First-principles data

r2SCAN run on ZnBeO2 (space group Pmc2_1) finished: calculated minimum direct energy gap = 3.15 eV
r2SCAN run on Sr2AuAl7 (space group P-4m2) finished: net magnetic moment μ = 0.00 Bohr magnetons per atom
HSE06 run on RbZnP (space group P6_3/mmc) finished: calculated minimum direct energy gap = 1.50 eV, calculated Eg^SOC = 1.48 eV
HSE06 run on Rb3LiZn2Mo4O16 (space group I-42d) finished: calculated band-gap energy = 5.67 eV
HSE06 run on Rb2SiBr4 (space group P2_1/m) finished: calculated minimum direct energy gap = 4.12 eV, calculated Eg^SOC = 4.04 eV
r2SCAN run on 2H-niobium(IV) telluride(0001) surface, slab: large finished: r²SCAN adsorption energy of O = 0.44 eV, energy of adsorption of OOH (r²SCAN meta-GGA) = 4.61 eV, r²SCAN adsorption energy difference ΔE_O − ΔE_OOH = -4.16 eV
r2SCAN run on CaSnF6 (space group P-31c) finished: vertical energy gap from the conduction band edge to the next band up = 0.96 eV, smallest energy separation to the next band among states near the valence band maximum = 0.00 eV, effective hole mass mh* along the direction of smallest mass = 30.00 m₀, hole effective mass in the heaviest direction = 43.51 m₀, depth of the highest opposite-spin valence state below the valence band maximum = 0.00 eV, splitting between the top two valence bands at the VBM = 0.00 eV
PBEsol run on CaHf3N4 (space group Cmmm) finished: E_surf for the lowest-energy termination of the most easily formed face = 1.02 J/m2, work function Φ for the most stable facet and termination = 1.53 eV